Calculated properties

r²SCAN run on TiCuAgZn (F-43m) finished: ΔH_f = 0.0 eV/atom
r²SCAN run on K2LiPdF6 (I4/mmm) finished: m_h* (ab plane) = 25 mₑ, m_h* along c = 28 mₑ
r²SCAN run on TiMnSn (P63/mmc), 119Sn Mössbauer spectrum finished: Sn Mössbauer shift δ (w.r.t. CaSnO3 or SnO2) = 1.58 mm/s, quadrupole splitting (QS) at the Sn site = -0.87 mm/s, principal EFG component V_zz at the Sn site = 10.5 ×10²¹ V/m², asymmetry parameter of the electric field gradient at Sn = 0.00
r²SCAN run on Y2Ni3GaSi4 (P-4m2) (remark: metallic, and in good metals electrons carry most of the heat) finished: Pugh's ratio B/G = 2.02, v_l = 6.25 km/s, transverse sound velocity = 3.41 km/s, Debye sound velocity v_D = 3.81 km/s, Debye temperature T_D = 457 K, amorphous limit of the lattice thermal conductivity = 1.2 W m-1 K-1
r²SCAN run on Ca2Pt4AuSi3 (P-4m2) finished: ε_2^inter(3 eV) = 8.2, ε_2^inter(5 eV) = 6.0
r2SCAN shifted to the HSE06 gap run on AcCuZnP2 (P3m1) finished: refractive index perpendicular to the c axis at 589 nm = 4.35, index of refraction for c-polarized light (589 nm) = 4.55
r²SCAN run on Ca3Al2Sn2 (Immm) finished: modulus of elasticity in shear = 30.2 GPa, elastic modulus (E) = 73.9 GPa, Poisson's ratio = 0.22, density = 3.47 g/cm3, bulk modulus −V(∂P/∂V) = 43.1 GPa, universal anisotropy index A^U = 0.42
r2SCAN+rVV10 shifted to the HSE06 gap run on Cs2HoTmSe4 (P2/m) finished: refractive index n (λ → ∞) = 2.29, high-frequency relative permittivity = 5.24, 589 nm refractive index = 2.43, optical birefringence (λ → ∞) = 0.063, refractive-index anisotropy at 589 nm = 0.088, optical absorption edge at 1 μm⁻¹ (direct transitions only) = 3.34 eV